{"compound": "Na2TeO4 (sodium tellurate)", "space_group": "Fddd", "method": "PBEsol", "mean electron effective mass [electron masses]": 0.51}
{"compound": "FeCoPt2", "space_group": "Fm-3m", "method": "revPBE", "remark": "not the ground state", "net magnetic moment [μB per atom]": 1.46}
{"compound": "Li2F", "space_group": "P-3m1", "system": "under uniaxial strain of -0.8% in the [11-20] direction", "method": "PBEsol", "lattice constant a [Å]": 2.853, "lattice constant c [Å]": 5.020, "density [g/cm³]": 1.552, "mean distance to the nearest neighbour [Å]": 2.010, "shortest distance from Li to its first shell of neighbours [Å]": 2.010, "longest distance from Li to its first shell of neighbours [Å]": 2.024}
{"compound": "Co2Ni2SiGe", "space_group": "P-6m2", "method": "r2SCAN", "density of states within about 0.2 eV of the Fermi level [states/eV per atom]": 0.683}
{"compound": "SrZnAl2As", "space_group": "P3m1", "method": "MACE-MPA-0 (machine-learned potential)", "bulk modulus [GPa]": 40}
{"compound": "TaNbO5", "space_group": "Pmn21", "system": "+3% (001) biaxial strain", "method": "r2SCAN", "calculated band gap [eV]": 2.68}
{"compound": "HfTaMoC3", "space_group": "C2/m", "method": "vdW-DF-cx", "volume [Å³ per atom]": 11.2}
{"compound": "MnFe3", "space_group": "C2/m", "method": "PBE", "volume [Å³ per atom]": 10.9}
{"compound": "Cd2SeTe", "space_group": "R3m", "system": "-1.5% biaxial strain in the (0001) plane", "method": "PET-OMat-S (machine-learned potential)", "volume [Å³ per atom]": 32.5}
{"compound": "WMo2Si6", "space_group": "C222", "system": "under uniaxial strain of +1% in the [100] direction", "method": "PET-MAD-S 1.6 (machine-learned potential)", "volume [Å³ per atom]": 13.3}
{"compound": "MgCd4Se2Te3", "space_group": "I-4m2", "method": "LDA", "hole mass (harmonic mean over directions) [m_e]": 0.171}
{"compound": "InGaAl2O6", "space_group": "R3", "system": "+3% axial strain along [11-20] at fixed cross-section", "method": "PBE", "remark": "doubtful", "hole mass (harmonic mean over directions) [m_e]": 1.701}